DFT results

With PBEsol+DMFT, we obtain for Ti₃VS₃Se₅ (space group P3m1, #156) (uniaxial strain ∥ [11̄00]: +3%) a long-time d-shell moment in the paramagnet (maximum over sites) of 0.665 μB, a maximum equal-time d-shell moment of 1.884 μB and an effective mass enhancement of 1.607. With PBEsol+DMFT, we obtain for VCo₂ (space group Immm, #71) (cell parameters taken from VPt₂) a long-time d-shell moment in the paramagnet (maximum over sites) of 0.845 μB, a maximum equal-time d-shell moment of 2.101 μB and an effective mass enhancement of 2.457. Calculations on Ca₆Cr₂O (space group Fm3̄m, #225) with PBEsol+DMFT (remark: not the ground state) yield a long-time d-shell moment in the paramagnet (maximum over sites) of 4.883 μB and a maximum equal-time d-shell moment of 4.896 μB. With PBEsol+DMFT, we obtain for MnNi7 (space group Cmmm) (on the lattice of MnPd7) a long-time d-shell moment in the paramagnet (maximum over sites) of 4.063 μB and a maximum equal-time d-shell moment of 4.139 μB. With PBEsol+DMFT, we obtain for MgLa2CoO6 (space group R-3) (-0.8% uniaxial strain along [0001]) a long-time d-shell moment in the paramagnet (maximum over sites) of 0.979 μB and a maximum equal-time d-shell moment of 1.528 μB. With PBEsol+DMFT, we obtain for NiSiS (space group Pca21) a long-time d-shell moment in the paramagnet (maximum over sites) of 0.015 μB and a maximum equal-time d-shell moment of 1.021 μB. With PBEsol+DMFT, we obtain for W₃Ta₂NbAl₂ (space group Pm, #6) a long-time d-shell moment in the paramagnet (maximum over sites) of 0.122 μB, a maximum equal-time d-shell moment of 1.721 μB and an effective mass enhancement of 1.019. With PBEsol+DMFT, we obtain for MnFe₈Ni₃ (space group Pmmm, #47) a long-time d-shell moment in the paramagnet (maximum over sites) of 3.333 μB and a maximum equal-time d-shell moment of 3.544 μB.